First-principles data

[r²SCAN+rVV10] wurtzite GaN with Sr on 12.5% of the cation sites and Sn on 12.5% of the cation sites, stress-free, one quasi-random Ga36Sr6Sn6N48 cell (remark: not checked against measurements; the gap is narrow, which makes responses unsure): electromechanical coupling coefficient k_t² = 1.9 %
[r²SCAN] Al vacancy on Al-terminated D019 Al3Y(10-11), most stable bulk-truncated termination (remark: not checked against measurements; uses lower magnetic states in which it wasn't relaxed; this ideal face wouldn't be stable in equilibrium): Vineyard attempt frequency across [010] = 14 THz, modulus of the imaginary normal-mode frequency at the saddle-point configuration, across [010] = 2.2 THz
[r²SCAN with half a core hole] amorphous phase of In-Ga-Zn-O with 2:2:1 cation stoichiometry, O atom (of a hydroxyl; neighbours Zn at 1.99 Å (which has 4 O), In at 2.17 Å (5 O), In at 2.59 Å (6 O); H at 1.010 Å; 1.01 Å from the defect) at interstitial H (charge +1; as a hydroxyl; nearest metals Zn at 2.4 Å, In at 2.6 Å, In at 2.7 Å, Zn at 2.8 Å and Ga at 2.9 Å), smeared by 1 eV, energy axis anchored to the peak position measured for ZnO (remark: such values missed their lab check; a learned potential made the glass): O K-edge absorption onset at a cross section of 0.25 Mb = 532.64 eV, intensity-weighted mean energy of the O K-edge absorption (528–548 eV) = 540.00 eV, energy of the 1st of 2 peaks in the oxygen K-edge X-ray absorption spectrum = 534.2 eV, O K-edge XAS peak position (peak 2 of 2) = 540.9 eV
[RPBE//rev-vdW-DF2] the reaction Ru(dmbd)(CO)3* → Ru(dmbd)(CO)2* + CO* on Ru(0001) precovered with 10.1 H per nm², 1.59 nm² cell, dmbd: 2,3-dimethylbutadiene (remark: the search may have missed a lower arrangement of the layer; the top lies below the separated reactants or products): transition-state energy relative to the adsorbed reactant = -0.16 eV, transition-state energy relative to the gas-phase reactant = -0.43 eV, transition-state destabilisation relative to the clean surface, both energies referenced to the gas (positive = less stable) = 0.52 eV
[PBEsol ΔSCF on HSE06 geometries] ZrO2/SiO2 on Si(001), O atom (bonded to 2 Si at 1.61 to 1.64 Å with an angle of 125°; 2.3 Å into the amorphous SiO2 from the SiO2/ZrO2 interface nearest the channel's lower face) in a stack (remark: atoms' shifts narrowly missed their lab check; one small model of the interface): O 1s photoelectron peak shift in binding energy, zeroed at the mean line within the amorphous SiO2 film on the channel's upper side = -0.22 eV, O 1s binding energy shift due to initial-state effects, relative to the line averaged over the interior of the amorphous SiO2 film on the channel's upper side = -0.24 eV, O 1s CLS, final-state part (ref. mean line inside a-SiO2 on top channel face) = 0.02 eV
[ωB97X-D3(BJ)] the transition state of the gas-phase protolysis AlH(CH3)2 + CH3OH → Al(CH3O)(CH3)2 + H2, singlet path: magnitude of ν_imag = 1215 cm^-1, Al–H bond length (additional bond between the reactants) = 1.81 Å, Al-H Mayer bond order (extra bond between the reactants) = 0.20, q_Hirshfeld (first reactant fragment) = 0.00 e
[r²SCAN] NbC in #225, cleavage along the (110) plane, cleaved between atomic layers 1.58 Å apart, each surface terminated by both Nb and C (remark: not checked against measurements; may depend on the slab's thickness; r2SCAN probably overstates the clean faces' magnetism): Griffith work of fracture after relaxation in a 1×1 in-plane cell (both fracture surfaces together) = 6.34 J/m2
[LAK on r²SCAN geometries] amorphous InGaZnO4 of low density (5.53 g/cm³), O atom (bonded to 1 In and 2 Ga; 3.97 Å from the defect) (the higher in coupling of 2 such) at interstitial H (charge +1; as a hydroxyl; nearest metals Zn at 2.3 Å, Zn at 2.4 Å, In at 2.5 Å, Ga at 2.7 Å and Ga at 3.4 Å) (remark: such values missed their lab check; a learned potential made the glass): ¹⁷O NMR quadrupolar coupling parameter C_Q = 5.60 MHz
[r²SCAN+rVV10 with PBEsol's Born charges and ε∞] rutile cell of 8 TiO2 formula units with substitution of 2 Sc for Ti and 2 Cl for O, lowest arrangement found, stress-free, space group Imma, the ideal rutile cell's axes a ≤ b, single domain at 0 K and fixed strain (remark: this method missed its lab check; undoped rutile TiO2 comes out much too soft): effective k value along b over ±1 MV/cm = 121, b-axis polarisation at 1 MV/cm relative to zero field = 10.62 μC/cm², volumetric capacitive energy density at 1 MV cm⁻¹ along b = 4.90 J/cm³
[HSE] an O vacancy with added F near the interface of amorphous Al2O3 on amorphous InGaZnO4, 1.6 Å into the amorphous InGaZnO4 from interface 2 (remark: one site in one model; includes a wider rearrangement of the stack; a lower structure may be missing; not checked against measurements): E_b(F) at E_F = E_V of a-InGaZnO4 (vs. free F atom, E_b > 0 means bound) = 2.27 eV, E_b(F) at E_F = midgap of a-InGaZnO4 (vs. free F atom, E_b > 0 means bound) = 3.58 eV, fluorine binding energy (positive when bound, relative to the free atom) for E_F at the bottom of the conduction band of amorphous InGaZnO4 = 4.89 eV
[r²SCAN] In-Ga-O in the amorphous phase (In:Ga at. ratio 1:1), O atom (bonded to 1 In and 2 Ga; 3.36 Å from the defect) at interstitial H (charge -1; as H on metal; nearest metals In at 1.7 Å, In at 2.0 Å, Ga at 3.2 Å, Ga at 3.5 Å and In at 3.5 Å) (remark: not checked against measurements; a learned potential made the glass; usually not the lowest form at this charge; includes a lasting rearrangement of the glass; without the cell's charged background, about 0.2 eV higher per unit of positive charge; with the core hole its sign may differ): O 1s binding energy shift without final-state effects, relative to the O average in the defect-free film = 0.36 eV, ΔE_B(O 1s, initial state) with respect to the same site in the defect-free cell = -0.15 eV
[HSE06-D3//r²SCAN+rVV10] NbCl5 on an amorphous HfO2 film surface with [OH] = 6.7 nm⁻², non-dissociative adsorption, θ = 0.84 nm⁻² (remark: not checked against measurements; one small patch, and a learned potential made the glass; a bond of the surface opens): E_ads (negative for stable adsorption) = -2.47 eV
[rev-vdW-DF2] the reaction CH3CHCH* → CH2CHCH* + H* on Al/Ir-terminated IrAl(110) (remark: this method missed its lab check): transition-state energy relative to the adsorbed reactant = 0.97 eV
[RPBE//r²SCAN+rVV10] aluminum (110) surface, bare before adsorption, with 8.9 × 10¹⁴ I atoms/cm² adsorbed, removal of one surface atom as AlI3(g), simulation cell with a 0.90 nm² cross-section parallel to the surface (remark: not checked against measurements; a rebuilt layer, which a real surface needn't reach; an upper bound): E_rem, lowest value among the sites found, any ligands sourced from the surface = -0.15 eV
[PBE0-D3(BJ)/SMD//B3LYP-D4] aqueous-phase reaction between H2O2 and Si(OH)3(CH2SiH3) forming H2O and Si(OH)3(OCH2SiH3), undissociated species, c = 1 mol/L, pure H2O as implicit solvent only (remark: checked against only a few measurements): Gibbs free energy change for the reaction at 25 °C = -299.4 kJ mol⁻¹
[r²SCAN ΔSCF] α-Al2O3 in #167, nitrogen–fluorine defect pair (N(O)–F(O)), charge 0, atom: Al with 4 O at 1.80 to 2.00 Å, 1 N at 1.88 Å and 1 F at 2.26 Å, 1.9 Å from the defect (remark: such values missed their lab check, which had only other elements): Al 2p XPS chemical shift relative to the defect-free host = -0.44 eV, initial-state component of the aluminum 2p XPS chemical shift, referenced to the defect-free host = -0.37 eV, core-hole screening component of the aluminum 2p XPS chemical shift vs. the defect-free crystal = -0.07 eV